Calculated properties

compound	space group	case	functional	remark	⁴⁷Ti anisotropic hyperfine coupling b (A∥ = a + 2b) [MHz]
rutile TiO2	P42/mnm	Tc on Ti's site, charge -2, spin 3/2, about Cs symmetry, nucleus: Ti with 6 O at 1.87 to 2.02 Å, 3.56 Å from the atom with the most spin	DD-PBE0 on HSE06 geometries	hardly checked against measurements for such a metal; this charge is never the stable one; the orbital term is left out, and may be large	-0.61
ferroelectric orthorhombic hafnia	-	Hf-site Ti next to a H interstitial defect, charge -2, spin 1/2, about C1 symmetry, nucleus: Ti with 7 O at 2.08 to 2.47 Å, part of the defect and with the most spin	DD-PBE0 on HSE06 geometries	transition-metal guests' couplings missed their lab check; the electron may be partly the host's own; the orbital term is left out, and may be large	16.6
HZO (HfZrO4)	Pc, No. 7	Hf-site Ga next to Hf-site Ti, polar orthorhombic phase, Hf and Zr in alternate (001) planes, charge 0, spin 1/2, about C1 symmetry, nucleus: Ti with 7 O at 1.85 to 2.38 Å, part of the defect, 1.85 Å from the atom with the most spin	DD-PBE0 on HSE06 geometries	transition-metal guests' couplings missed their lab check; a lower, rearranged state exists; the orbital term is left out, and may be large	0.21
aluminum nitride (AlN)	-	N-site C next to Al-site Ti, charge -1, spin 1/2, about Cs symmetry, nucleus: Ti with 1 C at 1.93 Å and 3 N at 2.02 to 2.10 Å, part of the defect and with the most spin	DFT-HSE06	transition-metal guests' couplings missed their lab check; the orbital term is left out, and may be large	15.4